Calculated properties

* La2Ni2Ga3Al [Amm2], +1.5% biaxial strain in the (010) plane: r²SCAN+rVV10 atomic volume 20 Å3/atom
* Ru2MoSi6 [I4/mmm]: PBEsol electronic DOS in a window of about ±0.2 eV centered on the Fermi energy 0.518 states/eV per atom